Computed values

C7H6Cl2N4 (P21/c), H vacancy, site 4e at 0.23 0.15 0.2 | HSE06 | transition level above valence band (+1/0) 0.45 eV | transition level below conduction band (+1/0) 3.20 eV | transition level above valence band (0/-1) 3.47 eV | transition level below conduction band (0/-1) 0.18 eV
Cu₆Zn₃Sn₃Se₄S₈ (Cm, No. 8), Al_Sn, 2a site, fractional coordinates 0.33, 0, 0.17, growth limit where the defect forms most readily | r2SCAN with HSE06 band edges | formation energy with Fermi level at valence band top (charge 0) 0.79 eV | formation energy with Fermi level at valence band top (charge -1) 0.84 eV